DFT results

Formula, Case, Method, Energy of mixing from WMoSe3Te and WMoSe3S as such sheets [meV/atom]
W2Mo2Se6TeS, sheet, Stillinger-Weber (force field), 1.119